Simulation summary

Q: What does rev-vdW-DF2 give for Ru(CH2CHCHCH2)(PhEt) adsorbed on Ru(0001) precovered with 5.0 O per nm² (1.59 nm² cell, PhEt: ethylbenzene) (remark: a pose with a barely broken bond is lower; an adsorbed state may be short-lived)?
A: The net Bader charge on the adsorbate is -0.12 e, the work function change on adsorption is -1.20 eV and the highest harmonic wavenumber of the adsorbate is 3094 cm-1.